Calculated properties

compound; case; theory; adiabatic ionization potential [eV]
gaseous AlBr3; name: aluminium tribromide; r2SCAN-D4//ωB97X-D3(BJ); 10.23